Calculated properties

Calculations on the intermetallic Ti$_{2}$NbCo$_{3}$ (001) surface [Imma] (11.7 Å film) with r²SCAN yield an avg. NN distance r$_{NN}$ of 2.482 angstrom, a film thickness t from the outermost nuclear positions of 10.29 angstrom and a smallest interatomic separation of 2.376 angstrom.